{"formula": "Mg₃CaC₆", "sg": "Pm, No. 6", "xc": "DFT-PBEsol", "directional harmonic mean hole mass ⟨1/mh*⟩⁻¹ [m₀]": 1.433, "shear modulus (VRH average) [GPa]": 29.50, "E_VRH [GPa]": 79.24, "maximum zone-centre phonon frequency ω_max of the modelled cell [cm-1]": 1756, "E_mix (ref. Mg₂C₃ and Ca₂C₃, both Pnnm) [meV atom⁻¹]": 18.4, "VRH Poisson's ratio": 0.343}
{"formula": "MgTiRhAl", "sg": "F-43m", "xc": "DFT (LDA)", "directional harmonic mean hole mass ⟨1/mh*⟩⁻¹ [m₀]": 1.021, "shear modulus (VRH average) [GPa]": 68.26, "E_VRH [GPa]": 177.8, "C11 [GPa]": 194.1, "C12 [GPa]": 127.8}
{"formula": "Li₄OCl₂", "sg": "I4/mmm, No. 139", "xc": "r2SCAN-L", "directional harmonic mean hole mass ⟨1/mh*⟩⁻¹ [m₀]": 2.038}
{"formula": "PtRb₂F₄Cl₂", "sg": "I4/mmm, No. 139", "xc": "DFT-PBEsol", "directional harmonic mean hole mass ⟨1/mh*⟩⁻¹ [m₀]": 2.212}
{"formula": "ordered Ba₀.₂₅Ca₀.₇₅S", "sg": "Cmmm, No. 65", "xc": "hybrid DFT (HSE06)", "directional harmonic mean hole mass ⟨1/mh*⟩⁻¹ [m₀]": 0.570}
{"formula": "Mg₇BaO₈", "sg": "P6̄m2, No. 187", "xc": "PBEsol+D3", "directional harmonic mean hole mass ⟨1/mh*⟩⁻¹ [m₀]": 1.284}
{"formula": "CuRbS", "sg": "Cmcm, No. 63", "xc": "DFT-PBEsol", "remark": "doubtful", "directional harmonic mean hole mass ⟨1/mh*⟩⁻¹ [m₀]": 1.460}
{"formula": "Cu₂SbPS₈", "sg": "C2, No. 5", "xc": "DFT (LDA)", "directional harmonic mean hole mass ⟨1/mh*⟩⁻¹ [m₀]": 0.936, "E_mix (ref. CuPS₄ and CuSbS₄, both P1̄) [meV atom⁻¹]": -0.445}
{"formula": "Na2YSbS4", "sg": "P2/m", "xc": "DFT-PBEsol", "directional harmonic mean hole mass ⟨1/mh*⟩⁻¹ [m₀]": 0.451, "shear modulus (VRH average) [GPa]": 29.23, "E_VRH [GPa]": 72.67, "VRH Poisson's ratio": 0.243, "polycrystalline longitudinal sound velocity [km s⁻¹]": 4.899}
{"formula": "Pb₄SSeTe₂", "sg": "Pm, No. 6", "xc": "HLE17", "directional harmonic mean hole mass ⟨1/mh*⟩⁻¹ [m₀]": 0.209}
{"formula": "VZnCuO₄", "sg": "Cmcm, No. 63", "xc": "DFT (r2SCAN)", "remark": "doubtful", "directional harmonic mean hole mass ⟨1/mh*⟩⁻¹ [m₀]": 3.356}
{"formula": "AgZnVS4", "sg": "I-4", "xc": "BLYP", "remark": "doubtful: the gap is so narrow that the bands may be inverted", "directional harmonic mean hole mass ⟨1/mh*⟩⁻¹ [m₀]": 0.936}
{"formula": "ordered Hg₀.₂Zn₀.₈Te", "sg": "I4̄m2, No. 119", "xc": "DFT (r2SCAN)", "directional harmonic mean hole mass ⟨1/mh*⟩⁻¹ [m₀]": 0.200}
{"formula": "CaZrHf2O7", "sg": "C2", "xc": "hybrid DFT (HSE06)", "remark": "doubtful", "directional harmonic mean hole mass ⟨1/mh*⟩⁻¹ [m₀]": 2.279}
{"formula": "Al₃YO₆", "sg": "R3̄, No. 148", "xc": "DFT (LDA)", "directional harmonic mean hole mass ⟨1/mh*⟩⁻¹ [m₀]": 1.334}
{"formula": "MgCaRb₂Sb₂", "sg": "P4̄m2, No. 115", "xc": "DFT (LDA)", "remark": "doubtful", "directional harmonic mean hole mass ⟨1/mh*⟩⁻¹ [m₀]": 0.800}
{"formula": "Li₂RbSb", "sg": "R3̄m, No. 166", "xc": "AM05", "directional harmonic mean hole mass ⟨1/mh*⟩⁻¹ [m₀]": 0.293}
{"formula": "LiAg4Br5", "sg": "I4/m", "xc": "r2SCAN+D3(BJ)-ATM", "remark": "doubtful", "directional harmonic mean hole mass ⟨1/mh*⟩⁻¹ [m₀]": 0.831}
{"formula": "double perovskite NbLa₂LiO₆", "xc": "DFT (LDA)", "remark": "doubtful", "directional harmonic mean hole mass ⟨1/mh*⟩⁻¹ [m₀]": 1.438}
{"formula": "Cd₃Mg₃Se₅Te", "sg": "P3m1, No. 156", "xc": "optB88-vdW", "directional harmonic mean hole mass ⟨1/mh*⟩⁻¹ [m₀]": 0.301}
{"formula": "Sr3Sc2Cu2O5Se2", "sg": "I4/mmm", "xc": "r2SCAN+D3(BJ)", "directional harmonic mean hole mass ⟨1/mh*⟩⁻¹ [m₀]": 0.940}
{"formula": "LuLaSi₂O₇", "sg": "C2, No. 5", "xc": "DFT-PBEsol", "remark": "doubtful", "directional harmonic mean hole mass ⟨1/mh*⟩⁻¹ [m₀]": 1.934}
{"formula": "MgCa₄Te₅", "sg": "R3̄m, No. 166", "xc": "DFT-PBEsol", "directional harmonic mean hole mass ⟨1/mh*⟩⁻¹ [m₀]": 0.342, "shear modulus (VRH average) [GPa]": 25.45, "E_VRH [GPa]": 63.57, "C11 [GPa]": 73.27, "C12 [GPa]": 24.01}
{"formula": "InCsO₂", "sg": "R3̄m, No. 166", "xc": "DFT (r2SCAN)", "remark": "doubtful", "directional harmonic mean hole mass ⟨1/mh*⟩⁻¹ [m₀]": 0.999}
{"formula": "MgCuAgSiSe₄", "sg": "I4̄, No. 82", "xc": "DFT (r2SCAN)", "directional harmonic mean hole mass ⟨1/mh*⟩⁻¹ [m₀]": 0.429}
{"formula": "Ca4AsSbO", "sg": "I4mm", "xc": "DFT-PBEsol", "directional harmonic mean hole mass ⟨1/mh*⟩⁻¹ [m₀]": 0.294, "shear modulus (VRH average) [GPa]": 37.35, "E_VRH [GPa]": 90.96, "C11 [GPa]": 116.1, "C12 [GPa]": 28.54}
{"formula": "RbCsGeBrCl₃", "sg": "Imm2, No. 44", "xc": "DFT (r2SCAN)", "directional harmonic mean hole mass ⟨1/mh*⟩⁻¹ [m₀]": 0.175, "maximum zone-centre phonon frequency ω_max of the modelled cell [cm-1]": 207.0}
{"formula": "TaTlKCsSe₄", "sg": "I222, No. 23", "xc": "DFT-PBEsol", "remark": "doubtful", "directional harmonic mean hole mass ⟨1/mh*⟩⁻¹ [m₀]": 1.079}
{"formula": "AlZn₂CuTe₄", "sg": "I4̄2m, No. 121", "xc": "r2SCAN+D4", "directional harmonic mean hole mass ⟨1/mh*⟩⁻¹ [m₀]": 0.320}
{"formula": "Sn₂ZnBeN₄", "sg": "I4̄, No. 82", "xc": "DFT (r2SCAN)", "directional harmonic mean hole mass ⟨1/mh*⟩⁻¹ [m₀]": 0.286}
{"formula": "ZnBeBr₄", "sg": "I222, No. 23", "xc": "TASK", "remark": "doubtful", "directional harmonic mean hole mass ⟨1/mh*⟩⁻¹ [m₀]": 3.784}
{"formula": "AgLi₃I₄", "sg": "I4̄2m, No. 121", "xc": "DFT-PBEsol", "directional harmonic mean hole mass ⟨1/mh*⟩⁻¹ [m₀]": 0.805, "shear modulus (VRH average) [GPa]": 5.01, "E_VRH [GPa]": 13.78, "C11 [GPa]": 22.39, "C12 [GPa]": 16.49}